formula  space group  functional  net moment [μB per atom]
C4H16Cl4CuN2O2  C2/c  r²SCAN+rVV10  0.0
trigonal Cl9Cr2Cs3In  P-3m1, no. 164  r²SCAN+U+rVV10  0.0
monoclinic Al9Mn3Y  C2/m, no. 12  r2SCAN meta-GGA  0.0
PbGaNpCl6  P-31c  r²SCAN+U  0.4
tetragonal CoGe2IrSr  I-4m2, no. 119  r2SCAN meta-GGA  0.0
orthorhombic ordered Zr0.75Ti0.25Te  Pmn21, no. 31  r2SCAN meta-GGA  0.0
rhombohedral Co8VZr3  R3m, no. 160  r2SCAN meta-GGA  0.9
Ca2PtScO6  P21/c  r2SCAN meta-GGA  0.1